DFT results

CaTi2Ir2 (I4/mmm) by HSE12s → density of states within about 0.2 eV of the Fermi level 0.592 states/eV per atom
Pd₃Mo (Pmmn, #59) by HISS → density of states within about 0.2 eV of the Fermi level 0.485 states/eV per atom
TaTi₂Ge₃ (Pmmm, #47) by HSE12s → density of states within about 0.2 eV of the Fermi level 0.581 states/eV per atom
Al₄Pt₂Ru (R3̄m, #166), under uniaxial strain of +2% in the [0001] direction by HSE → density of states within about 0.2 eV of the Fermi level 0.203 states/eV per atom, energy relative to the unstrained cell 4.607 meV/atom, uniaxial stress, positive in tension 4.724 GPa
AgAuMg₂ (Fm3̄m, #225) by HSE → density of states within about 0.2 eV of the Fermi level 0.237 states/eV per atom, mean Fermi velocity 14.50 10⁵ m/s
NbTi₂Sb (P4/mmm, #123) by GGA-PBEsol → density of states within about 0.2 eV of the Fermi level 0.780 states/eV per atom, mean Fermi velocity 3.227 10⁵ m/s, shear modulus (Hill average) 72.89 GPa, Young's modulus (Hill average) 186.4 GPa, elastic constant C11 215.9 GPa, elastic constant C12 112.5 GPa
Pt₃Co (C2/m, #12) by GGA-PBEsol → density of states within about 0.2 eV of the Fermi level 1.137 states/eV per atom, mean Fermi velocity 3.404 10⁵ m/s, spin polarisation near the Fermi level -29.61 %, shear modulus (Hill average) 106.2 GPa, Young's modulus (Hill average) 281.4 GPa, largest spin moment on one atom 2.019 μB [expt.: Pt3Co (Cu3Au type, Pm-3m): ordered moment 1.64 μB (for Co, atomically ordered)]
Au₄ScY₃ (P4/mmm, #123) by HSE → density of states within about 0.2 eV of the Fermi level 0.496 states/eV per atom
InNi₄Zr (F4̄3m, #216) by MS-B86bl → density of states within about 0.2 eV of the Fermi level 0.815 states/eV per atom
Ir₃Ti₂Sr (P4/mmm, #123), at the lattice parameters of LaTi₂Ir₃ by vdW-DF3-opt2 → density of states within about 0.2 eV of the Fermi level 0.621 states/eV per atom
Pt2Pd3 (I4/mmm), +1.5% biaxial strain in the (110) plane by LAK → density of states within about 0.2 eV of the Fermi level 1.806 states/eV per atom
Sn₂AuPd₂ (P3m1, #156) by GGA-PBEsol → density of states within about 0.2 eV of the Fermi level 0.348 states/eV per atom, Drude plasma energy (mean over directions) 4.957 eV, Drude plasma energy (in the basal plane) 5.417 eV, Drude plasma energy (along c) 3.877 eV, resistivity times mean free path, ρλ (mean over directions) 16.90 10⁻¹⁶ Ω m², resistivity times mean free path, ρλ (in the basal plane) 14.68 10⁻¹⁶ Ω m²